Computed values

Q: What does r2SCAN0 give for Na2La2Se3S in Cm (remark: doubtful: it includes the strain energy of another functional's geometry)?
A: The energy of mixing from NaLaSe2 and NaLaS2 in the R-3m structure is 3.547 meV/atom.